Calculated properties

HfSn3O8 (space group I-42m); PET-OMat-S (machine-learned potential) (remark: doubtful: the cell and its end members may not have kept one structure); energy of mixing from HfO2 and SnO2 in the P42/nmc structure -4.237 meV/atom